1. LuTaO4 [P-4m2]: LDA (remark: doubtful) mean electron effective mass 0.62 electron masses
2. cubic Li3Bi [Fm-3m], -2.25% uniaxial strain along [111], other dimensions held: r²SCAN mean electron effective mass 0.33 electron masses
3. In2NCl [Pmn21, No. 31]: LDA mean electron effective mass 0.23 electron masses
4. GeSi7C8 [P3m1], -2.25% uniaxial strain along [0001], other dimensions held: GGA-PBE mean electron effective mass 0.34 electron masses
5. TiSi2O6 [C222, No. 21]: r²SCAN (remark: doubtful) mean electron effective mass 3.53 electron masses
6. LuYAl2O6 [R32, No. 155]: MS2 mean electron effective mass 1.13 electron masses
7. wurtzite CdTe [P63mc, No. 186]: GGA-PBE mean electron effective mass 0.06 electron masses [expt.: CdTe (F-43m): electron mass = 0.1 m_e (298 K)]
8. pyrochlore La2Sn2O7, -4.5% biaxial strain parallel to (001), zero out-of-plane strain: GGA-PBEsol mean electron effective mass 0.39 electron masses
9. HfTi3O8 [C2/m, No. 12]: GFN1-xTB (tight binding) (remark: doubtful) mean electron effective mass 1.30 electron masses
10. B3Sb2As [Imm2, No. 44]: LDA mean electron effective mass 0.29 electron masses
11. LuYO3 [P3m1], at 10 GPa: GGA-PBE mean electron effective mass 0.82 electron masses
12. Ga3AlN4 [Pm, No. 6], uniaxial [010] strain of +1.2%: GGA-PBEsol mean electron effective mass 0.21 electron masses
13. K2MnS2 [Ibam, No. 72], uniaxial [100] strain of +1.6%: LDA (remark: doubtful) mean electron effective mass 3.60 electron masses
14. BaSrZrGeO6 [F-43m, No. 216]: r²SCAN mean electron effective mass 1.01 electron masses
15. YGaAl2N4 [Pm, No. 6]: r²SCAN mean electron effective mass 0.27 electron masses
16. VBr2 [P-3m1]: PBE+D3(BJ) (remark: not the ground state) mean electron effective mass 1.07 electron masses
17. HfAuAl [F-43m]: r²SCAN mean electron effective mass 0.38 electron masses
18. Zn3SeTe2 [P3m1, No. 156]: vdW-DF-cx mean electron effective mass 0.10 electron masses
19. MoSSe, nanosheet, +1.5% in-plane uniaxial strain perpendicular to the shortest lattice vector: GGA-PBE mean electron effective mass 0.49 electron masses
20. Cd3ZnTe2Se2 [Amm2, No. 38], uniaxial [001] strain of -3.6%: GGA-PBEsol mean electron effective mass 0.06 electron masses
21. Zn3CdF8 [Pm-3m, No. 221]: GGA-PBE mean electron effective mass 0.38 electron masses
22. 4H-SiC, -1% (11-20) biaxial strain: GGA-PBEsol mean electron effective mass 0.34 electron masses [expt.: unstrained SiC (4H, P63mc): electron mass = 0.36 m_e (300 K)]
23. Mg2CdZnSe4 [P3m1, No. 156]: PW91 mean electron effective mass 0.13 electron masses
24. beta-GaSe: PBEsol+D3(BJ) mean electron effective mass 0.10 electron masses [expt.: electron mass = 1.6 m_e (hexagonal, along c)]
25. Cd6Se5Te [R3, No. 146], under uniaxial strain of +3% in the [0001] direction, other dimensions fixed: GGA-PBEsol mean electron effective mass 0.05 electron masses
26. β-MgCl2 [P-3m1], +1.5% biaxial strain in the (0001) plane, other dimensions held: LDA mean electron effective mass 0.35 electron masses
27. HfTiN2Cl2 [Pmm2, No. 25]: LDA (remark: doubtful) mean electron effective mass 0.44 electron masses
28. LaScO3 [P3m1]: GGA-PBE mean electron effective mass 1.04 electron masses
29. Ge2HfTiO6 [P4/mmm, No. 123], constrained to the Sn2HfTiO6 lattice: GGA-PBEsol mean electron effective mass 0.26 electron masses
30. Y6GaAlN8 [C2/m, No. 12]: r²SCAN (remark: doubtful) mean electron effective mass 0.30 electron masses
31. Ca2PI [R-3m, No. 166], uniaxial [11-20] strain of -1.2%: GLLB-SC (remark: doubtful) mean electron effective mass 0.48 electron masses
32. TiSiO4 [Ima2, No. 46], external pressure of 3 GPa: GGA-PBE (remark: doubtful) mean electron effective mass 7.43 electron masses